First-principles data

Calculations on antipolar orthorhombic (Pbca) ZrO2 (clamped to the polar phase's (011) plane at 0% biaxial strain, in its own lowest orientation) with r2SCAN+rVV10 yield an ECN of Zr of 6.8, an average bond length lav of Zr of 2.151 Å, an ECN of O of 3.5 and an average bond length lav of O of 2.149 Å. Calculations on perovskite SrZrO3 with 4 Sn for Zr in 8 formula units (one quasi-random cell, stress-free, space group P-1) with r2SCAN+rVV10 (remark: not checked against measurements) yield an ECoN(Zr) of 6, a largest deviation of Zr from its ideal lattice site of 0.00 Å, a mean distance between tin and its coordinating neighbours of 2.064 Å, a shortest bond distance involving tin of 2.048 Å, an ECoN(Sn) of 6 and a largest deviation of Sn from its ideal lattice site of 0.00 Å.